Calculated properties

At the HSE level, CaV2PdO8 (P-3) (on the lattice of BaV2PdO8) shows a theoretical bandgap energy of 3.38 eV.
At the optB88-vdW level, Ga2BP3 (Imm2) (on the lattice of Al2BP3) shows a theoretical bandgap energy of 0.89 eV.